Relaxed structures from a DFT study of Pd on Si's site at the perfect screw dislocation in Si (Fd-3m)

They can include metastable forms and reference structures, such as a clean host or a free molecule. Learned potentials proposed many of the starting structures, and made any amorphous part.

The defect in the dipole's cell (PdSi575, charge +2), relaxed in r2SCAN:
576
Lattice="20.3435 -18.8596 1.9249 19.8426 18.8596 -1.9245 0 0 15.3992" pbc="T T T"
Si 28.892 9.812 -0.946
Si 13.274 8.979 -0.696
Si 26.66 9.062 -0.719
Si 13.273 6.62 -0.63
Si 15.497 9.776 -0.555
Si 24.409 13.006 -0.571
Si 17.762 5.877 -0.465
Si 24.444 5.921 -0.527
Si 19.981 6.679 -0.451
Si 19.971 9.039 -0.494
Si 22.194 9.84 -0.534
Si 15.491 12.135 -0.517
Si 22.186 12.201 -0.48
Si 17.711 12.933 -0.442
Si 17.791 3.521 -0.323
Si 17.681 15.29 -0.296
Si 19.897 16.103 -0.283
Si 15.733 0.365 -0.032
Si 39.043 0.375 0.03
Si 19.85 18.456 -0.029
Si 5.596 0.438 0.082
Si 28.808 0.491 0.301
Si 13.503 -2.811 0.358
Si 26.817 -2.728 0.441
Si 5.488 2.784 0.36
Si 34.526 3.463 0.408
Si 32.311 2.636 0.532
Si 11.317 -3.702 0.645
Si 7.719 3.51 0.606
Si 11.305 -6.021 0.722
Si 7.711 5.885 0.697
Si 29.12 -6.723 0.79
Si 30.021 6.661 0.862
Si 30.022 9.023 0.931
Si 9.053 -6.688 1.049
Si 9.924 6.655 1.042
Si 9.922 9.018 0.952
Si 31.32 -5.942 1.143
Si 27.781 5.965 1.194
Si 12.148 9.787 1.185
Si 25.547 9.845 1.246
Si 31.106 -3.603 1.3
Si 12.202 2.68 1.343
Si 27.784 3.632 1.282
Si 14.405 5.851 1.338
Si 25.543 12.211 1.306
Si 6.761 -2.665 1.38
Si 16.628 6.647 1.435
Si 23.327 6.701 1.408
Si 16.62 9.006 1.385
Si 23.319 9.061 1.375
Si 18.842 9.805 1.43
Si 14.364 12.924 1.393
Si 4.542 -3.488 1.507
Si 25.582 2.779 1.534
Si 14.421 3.49 1.488
Si 21.106 5.901 1.48
Si 18.832 12.163 1.477
Si 21.05 12.966 1.466
Si 33.392 -2.825 1.611
Si 10.284 -0.549 1.602
Si 18.919 2.735 1.633
Si 21.132 3.542 1.614
Si 21.021 15.322 1.613
Si 25.523 0.42 1.846
Si 33.42 -0.474 1.866
Si 16.783 -0.43 1.949
Si 23.355 -0.388 1.91
Si 35.661 0.339 1.944
Si 2.196 0.415 1.913
Si 12.402 0.356 1.88
Si 18.991 0.382 1.9
Si 6.676 -0.34 2.03
Si 19.153 -16.13 2.198
Si 21.364 -15.315 2.21
Si 21.295 -3.54 2.196
Si 16.834 -2.785 2.181
Si 23.515 -2.734 2.233
Si 21.347 -12.957 2.339
Si 19.091 -6.7 2.334
Si 21.311 -5.897 2.338
Si 14.62 -3.588 2.288
Si 28.078 -3.55 2.343
Si 35.645 2.691 2.289
Si 4.365 3.577 2.285
Si 16.882 -12.225 2.383
Si 23.565 -12.156 2.407
Si 16.877 -9.863 2.43
Si 23.563 -9.798 2.432
Si 19.099 -9.06 2.382
Si 14.63 -5.945 2.421
Si 14.659 -13.031 2.479
Si 25.774 -6.647 2.477
Si 10.152 -2.772 2.511
Si 12.414 -9.094 2.631
Si 25.781 -8.998 2.56
Si 12.415 -6.744 2.634
Si 28.004 -5.887 2.64
Si 31.171 3.467 2.579
Si 8.813 2.869 2.651
Si 31.156 5.836 2.713
Si 28.892 0.423 2.862
Si 8.71 0.563 2.93
Si 28.894 9.825 2.908
Si 7.933 -5.868 3.039
Si 11.058 5.853 3.032
Si 32.485 -6.714 3.09
Si 28.954 2.775 3.115
Si 26.665 9.064 3.149
Si 7.944 -3.498 3.158
Pd 30.106 -2.622 3.212
Si 11.06 3.486 3.178
Si 13.278 6.646 3.222
Si 26.672 6.702 3.165
Si 13.269 9.011 3.15
Si 24.446 5.923 3.329
Si 15.497 9.788 3.294
Si 22.19 9.834 3.312
Si 15.487 12.146 3.328
Si 24.405 12.997 3.267
Si 17.755 5.87 3.381
Si 19.976 6.673 3.394
Si 19.968 9.033 3.353
Si 22.184 12.194 3.366
Si 17.707 12.942 3.408
Si 34.666 -3.578 3.467
Si 3.388 -2.72 3.486
Si 15.563 2.701 3.467
Si 17.78 3.511 3.521
Si 24.469 3.565 3.456
Si 17.676 15.3 3.55
Si 36.892 -2.784 3.56
Si 22.256 2.762 3.558
Si 19.892 16.106 3.569
Si 26.804 -0.365 3.705
Si 3.243 -0.378 3.829
Si 36.869 -0.429 3.808
Si 15.604 0.357 3.825
Si 22.305 0.408 3.823
Si 39.078 0.383 3.847
Si 19.831 18.458 3.844
Si 13.379 -0.458 3.926
Si 20.111 -0.403 3.85
Si 5.407 0.438 3.899
Si 32.514 0.385 3.931
Si 22.499 -16.093 4.109
Si 17.959 -3.569 4.118
Si 20.174 -2.758 4.092
Si 18.023 -15.356 4.153
Si 24.733 -3.498 4.182
Si 13.488 -2.803 4.206
Si 5.476 2.798 4.211
Si 18.007 -12.994 4.289
Si 24.696 -12.925 4.333
Si 20.228 -12.185 4.272
Si 20.225 -9.823 4.308
Si 22.448 -9.019 4.344
Si 15.756 -6.727 4.332
Si 22.448 -6.656 4.284
Si 17.975 -5.926 4.253
Si 27.018 -2.693 4.252
Si 34.531 3.496 4.277
Si 13.543 -12.247 4.45
Si 15.759 -9.086 4.37
Si 24.676 -5.856 4.37
Si 30.469 -0.577 4.394
Si 32.309 2.704 4.435
Si 26.918 -12.136 4.5
Si 13.54 -9.892 4.509
Si 26.922 -9.776 4.504
Si 11.255 -3.526 4.459
Si 7.661 3.692 4.49
Si 29.156 -6.632 4.642
Si 11.264 -5.901 4.557
Si 7.675 6.013 4.559
Si 29.15 -9.002 4.739
Si 30.026 6.646 4.701
Si 9.93 9.049 4.793
Si 30.021 9.011 4.772
Si 9.048 -6.67 4.906
Si 31.372 -5.829 4.937
Si 9.924 6.686 4.88
Si 27.815 5.864 5.038
Si 12.144 9.842 5.027
Si 31.416 -3.443 5.054
Si 27.837 3.482 5.137
Si 25.532 9.866 5.09
Si 6.769 -2.696 5.199
Si 12.212 2.649 5.219
Si 14.405 5.837 5.18
Si 16.621 9.004 5.231
Si 23.313 9.063 5.224
Si 25.528 12.222 5.157
Si 14.372 12.936 5.247
Si 4.548 -3.504 5.343
Si 14.43 3.473 5.34
Si 21.099 5.904 5.327
Si 16.628 6.642 5.283
Si 23.319 6.703 5.255
Si 18.844 9.804 5.277
Si 18.836 12.164 5.322
Si 21.057 12.969 5.313
Si 33.631 -2.76 5.43
Si 25.601 2.769 5.376
Si 8.689 0.534 5.45
Si 18.91 2.737 5.477
Si 21.123 3.546 5.458
Si 21.032 15.327 5.458
Si 6.572 -0.371 5.733
Si 16.781 -0.433 5.75
Si 23.488 -0.379 5.745
Si 18.972 0.382 5.722
Si 25.718 0.423 5.651
Si 33.705 -0.41 5.753
Si 2.195 0.412 5.811
Si 35.862 0.388 5.802
Si 12.297 0.324 5.872
Si 19.168 -16.124 6.039
Si 21.331 -3.529 6.031
Si 16.826 -2.786 6.018
Si 21.379 -15.315 6.053
Si 14.614 -3.594 6.13
Si 23.567 -2.725 6.061
Si 35.694 2.722 6.134
Si 4.36 3.574 6.14
Si 21.359 -12.956 6.185
Si 16.89 -12.209 6.237
Si 19.106 -9.049 6.234
Si 19.101 -6.69 6.185
Si 21.323 -5.887 6.188
Si 14.669 -13.008 6.342
Si 23.578 -12.152 6.255
Si 16.884 -9.85 6.281
Si 23.574 -9.794 6.281
Si 25.802 -6.644 6.336
Si 14.63 -5.949 6.26
Si 25.801 -9.007 6.409
Si 12.406 -6.733 6.434
Si 28.06 -3.486 6.371
Si 8.822 2.759 6.356
Si 12.408 -9.091 6.452
Si 28.026 -5.853 6.516
Si 10.159 -2.882 6.504
Si 31.133 3.49 6.472
Si 31.142 5.856 6.575
Si 28.892 9.812 6.749
Si 10.264 -0.576 6.779
Si 30.403 -0.544 6.837
Si 32.475 -6.639 6.937
Si 7.915 -5.863 6.896
Si 11.041 5.854 6.867
Si 7.91 -3.498 7.036
Si 30.289 -2.855 6.988
Si 11.029 3.485 6.995
Si 26.661 6.714 6.961
Si 13.271 8.998 6.974
Si 26.658 9.066 6.968
Si 28.924 2.766 7.107
Si 13.272 6.634 7.052
Si 15.497 9.78 7.14
Si 24.407 13.005 7.128
Si 17.761 5.879 7.232
Si 24.445 5.919 7.166
Si 19.981 6.68 7.246
Si 19.969 9.04 7.205
Si 22.192 9.84 7.164
Si 15.493 12.138 7.175
Si 22.183 12.202 7.22
Si 34.722 -3.574 7.342
Si 3.407 -2.723 7.327
Si 15.58 2.708 7.324
Si 24.464 3.561 7.293
Si 17.714 12.935 7.256
Si 36.928 -2.775 7.434
Si 22.249 2.762 7.394
Si 17.791 3.522 7.374
Si 17.703 15.29 7.408
Si 19.911 16.102 7.421
Si 32.447 0.35 7.644
Si 22.299 0.405 7.62
Si 13.568 -0.452 7.742
Si 3.371 -0.378 7.686
Si 20.09 -0.403 7.672
Si 26.683 -0.37 7.707
Si 36.89 -0.426 7.715
Si 15.733 0.364 7.664
Si 39.074 0.389 7.727
Si 19.858 18.455 7.675
Si 5.595 0.439 7.78
Si 20.176 -2.756 7.921
Si 22.492 -16.092 7.968
Si 18.056 -15.327 7.999
Si 17.957 -3.562 7.956
Si 18.025 -12.975 8.136
Si 20.241 -12.175 8.118
Si 22.447 -6.659 8.134
Si 17.969 -5.92 8.1
Si 24.663 -3.501 8.065
Si 13.501 -2.811 8.055
Si 28.781 0.564 8.06
Si 5.488 2.784 8.058
Si 34.541 3.485 8.114
Si 24.694 -12.928 8.192
Si 20.232 -9.818 8.156
Si 15.756 -9.08 8.221
Si 22.452 -9.017 8.192
Si 15.748 -6.721 8.182
Si 24.669 -5.859 8.22
Si 26.884 -2.697 8.195
Si 13.532 -12.226 8.304
Si 11.315 -3.702 8.342
Si 32.324 2.67 8.253
Si 7.718 3.509 8.303
Si 26.908 -12.127 8.397
Si 13.527 -9.862 8.358
Si 26.913 -9.776 8.381
Si 11.305 -6.021 8.419
Si 7.711 5.883 8.394
Si 29.151 -6.664 8.51
Si 29.147 -9.028 8.598
Si 30.019 6.674 8.563
Si 9.925 9.014 8.648
Si 30.023 9.032 8.63
Si 9.052 -6.688 8.746
Si 9.925 6.651 8.737
Si 31.364 -5.897 8.87
Si 27.766 6.011 8.884
Si 12.16 9.757 8.877
Si 25.547 9.843 8.942
Si 31.368 -3.533 9.008
Si 12.202 2.68 9.039
Si 27.757 3.694 8.968
Si 14.403 5.855 9.026
Si 25.543 12.21 9.004
Si 6.755 -2.667 9.081
Si 16.627 6.648 9.133
Si 23.328 6.7 9.103
Si 16.617 9.007 9.084
Si 23.318 9.06 9.072
Si 18.84 9.805 9.13
Si 14.376 12.91 9.096
Si 4.535 -3.49 9.209
Si 25.574 2.794 9.23
Si 14.42 3.493 9.18
Si 21.106 5.901 9.176
Si 18.827 12.163 9.18
Si 21.047 12.964 9.169
Si 33.591 -2.796 9.268
Si 10.283 -0.55 9.301
Si 18.918 2.736 9.33
Si 21.133 3.541 9.309
Si 21.013 15.319 9.327
Si 25.504 0.434 9.535
Si 33.508 -0.453 9.571
Si 16.783 -0.428 9.645
Si 23.339 -0.38 9.607
Si 2.201 0.412 9.615
Si 12.402 0.356 9.577
Si 18.992 0.383 9.594
Si 35.722 0.364 9.645
Si 6.671 -0.342 9.729
Si 19.167 -16.118 9.897
Si 21.376 -15.306 9.909
Si 21.282 -3.539 9.887
Si 16.836 -2.784 9.871
Si 23.491 -2.725 9.922
Si 21.355 -12.949 10.038
Si 19.092 -6.697 10.031
Si 21.31 -5.895 10.034
Si 14.621 -3.587 9.982
Si 35.666 2.708 9.989
Si 4.364 3.571 9.985
Si 16.891 -12.214 10.084
Si 23.572 -12.148 10.106
Si 16.88 -9.856 10.129
Si 23.571 -9.789 10.132
Si 19.102 -9.055 10.081
Si 14.631 -5.943 10.119
Si 14.668 -13.014 10.181
Si 25.793 -6.627 10.189
Si 28.046 -3.493 10.239
Si 10.152 -2.773 10.21
Si 12.416 -9.089 10.33
Si 25.789 -8.983 10.264
Si 12.415 -6.74 10.332
Si 8.812 2.865 10.35
Si 31.161 3.49 10.287
Si 28.028 -5.861 10.373
Si 31.156 5.853 10.414
Si 8.707 0.56 10.63
Si 28.795 0.577 10.55
Si 28.894 9.829 10.608
Si 7.932 -5.868 10.737
Si 11.058 5.843 10.728
Si 32.51 -6.757 10.786
Si 28.911 2.881 10.813
Si 7.943 -3.499 10.857
Si 30.242 -2.767 10.924
Si 11.059 3.479 10.875
Si 13.281 6.63 10.92
Si 26.665 6.716 10.87
Si 13.274 8.989 10.851
Si 26.663 9.073 10.852
Si 24.442 5.93 11.029
Si 15.496 9.781 10.998
Si 22.191 9.832 11.012
Si 15.482 12.14 11.039
Si 24.407 12.992 10.968
Si 17.755 5.87 11.08
Si 19.977 6.672 11.093
Si 19.967 9.032 11.052
Si 22.183 12.192 11.066
Si 17.702 12.938 11.116
Si 34.711 -3.596 11.181
Si 3.383 -2.725 11.194
Si 15.562 2.705 11.164
Si 17.781 3.511 11.219
Si 24.462 3.573 11.156
Si 36.919 -2.789 11.273
Si 22.25 2.767 11.257
Si 17.653 15.294 11.28
Si 19.875 16.101 11.287
Si 26.759 -0.337 11.413
Si 3.239 -0.383 11.534
Si 20.103 -0.4 11.549
Si 36.885 -0.434 11.517
Si 15.605 0.359 11.522
Si 22.294 0.415 11.523
Si 13.38 -0.456 11.624
Si 5.404 0.431 11.602
Si 32.502 0.358 11.595
Si 39.087 0.381 11.554
Si 19.824 18.452 11.554
Si 22.499 -16.096 11.81
Si 17.948 -3.567 11.813
Si 20.158 -2.755 11.783
Si 30.381 -0.551 11.848
Si 18.039 -15.344 11.854
Si 24.627 -3.492 11.903
Si 13.492 -2.802 11.903
Si 5.472 2.79 11.911
Si 18.013 -12.986 11.989
Si 24.69 -12.935 12.032
Si 20.232 -12.182 11.972
Si 20.223 -9.822 12.008
Si 22.444 -9.021 12.043
Si 15.755 -6.724 12.031
Si 22.437 -6.66 11.983
Si 17.972 -5.924 11.95
Si 26.839 -2.671 12.004
Si 34.524 3.487 11.971
Si 15.759 -9.083 12.07
Si 24.656 -5.855 12.07
Si 32.303 2.681 12.118
Si 13.544 -12.239 12.15
Si 26.911 -12.154 12.198
Si 13.54 -9.886 12.21
Si 26.91 -9.8 12.202
Si 11.258 -3.525 12.157
Si 7.657 3.679 12.19
Si 11.265 -5.9 12.257
Si 7.668 5.997 12.259
Si 29.138 -9.051 12.444
Si 29.142 -6.695 12.357
Si 30.023 6.652 12.404
Si 9.926 9.009 12.496
Si 30.02 9.016 12.474
Si 9.049 -6.667 12.606
Si 9.92 6.656 12.581
Si 31.391 -6.03 12.688
Si 31.401 -3.715 12.773
Si 27.808 5.883 12.751
Si 12.15 9.765 12.751
Si 25.534 9.864 12.798
Si 6.77 -2.698 12.901
Si 12.213 2.648 12.92
Si 27.82 3.509 12.857
Si 14.405 5.836 12.886
Si 16.621 9 12.935
Si 23.313 9.063 12.926
Si 25.53 12.22 12.861
Si 4.549 -3.508 13.046
Si 14.43 3.471 13.042
Si 21.098 5.905 13.029
Si 16.629 6.639 12.985
Si 23.318 6.704 12.959
Si 18.845 9.802 12.979
Si 18.836 12.162 13.026
Si 14.353 12.914 12.961
Si 21.057 12.967 13.014
Si 33.575 -2.819 13.103
Si 25.587 2.784 13.083
Si 8.689 0.531 13.151
Si 18.909 2.738 13.178
Si 21.122 3.548 13.161
Si 21.032 15.326 13.163
Si 33.658 -0.461 13.427
Si 6.572 -0.374 13.435
Si 18.971 0.384 13.425
Si 25.693 0.439 13.364
Si 16.779 -0.431 13.451
Si 23.465 -0.373 13.45
Si 2.189 0.406 13.517
Si 35.823 0.354 13.493
Si 12.299 0.323 13.573
Si 19.17 -16.127 13.742
Si 21.277 -3.532 13.738
Si 16.826 -2.784 13.719
Si 21.379 -15.319 13.755
Si 14.614 -3.592 13.831
Si 23.487 -2.721 13.772
Si 35.677 2.696 13.828
Si 4.354 3.564 13.842
Si 21.355 -12.962 13.886
Si 16.886 -12.214 13.936
Si 19.1 -9.054 13.934
Si 19.09 -6.695 13.885
Si 21.308 -5.891 13.886
Si 14.665 -13.016 14.04
Si 23.573 -12.162 13.955
Si 16.879 -9.855 13.982
Si 23.563 -9.805 13.98
Si 25.778 -6.665 14.027
Si 14.631 -5.948 13.961
Si 27.982 -3.514 14.017
Si 25.788 -9.026 14.105
Si 12.407 -6.731 14.135
Si 8.821 2.755 14.059
Si 12.409 -9.089 14.153
Si 27.998 -5.882 14.205
Si 10.163 -2.883 14.204
Si 31.129 3.475 14.157
Si 31.138 5.845 14.27
Si 30.365 -0.613 14.362
Si 10.266 -0.577 14.479
Si 7.916 -5.864 14.597
Si 30.215 -2.925 14.594
Si 11.041 5.846 14.575
Si 32.485 -6.745 14.673
Si 7.915 -3.498 14.737
Si 11.029 3.478 14.7
Si 26.665 6.707 14.682
Si 28.929 2.727 14.797
Si 3.408 -2.724 15.029
Si 15.58 2.708 15.027
Si 24.462 3.564 15.005
Si 34.606 -3.595 15.074
Si 22.247 2.764 15.101
Si 36.846 -2.793 15.155
Si 32.384 0.307 15.294
Si 22.296 0.408 15.332
Si 13.568 -0.451 15.444
Si 3.372 -0.379 15.389
Si 20.087 -0.402 15.378
Si 26.676 -0.383 15.402
Si 36.848 -0.441 15.419
Si 20.162 -2.756 15.639
Si 22.487 -16.099 15.671
Si 18.042 -15.345 15.697
Si 17.947 -3.563 15.666
Si 24.609 -3.524 15.739
Si 18.015 -12.989 15.835
Si 20.232 -12.186 15.818
Si 22.429 -6.672 15.83
Si 17.966 -5.922 15.803
Si 24.685 -12.94 15.892
Si 20.222 -9.829 15.856
Si 15.753 -9.084 15.921
Si 22.441 -9.03 15.891
Si 15.746 -6.724 15.884
Si 24.647 -5.878 15.91
Si 13.527 -12.234 16.002
Si 26.899 -12.145 16.096
Si 13.524 -9.868 16.058
Si 26.897 -9.8 16.077
Si 29.131 -9.072 16.292
